First-principles data

Calculations on Fe on Ga's site next to interstitial Be in wurtzite GaN [P63mc] (charge +2, spin 5/2, about Cs symmetry, nucleus: Ga with 4 N at 1.93 to 1.95 Å, 3.2 Å from the atom with the most spin) with HSE06 yield a quadrupole coupling eQVzz/h of ⁶⁹Ga of -6.01 MHz, a field-gradient asymmetry η of 0.06, a net spin on the atom (in its Voronoi cell) of 0.011 electrons, a net s spin on the atom (in its PAW sphere) of 0.002 electrons, a net p spin on the atom (in its PAW sphere) of 0.007 electrons and a net d spin on the atom (in its PAW sphere) of 0.004 electrons.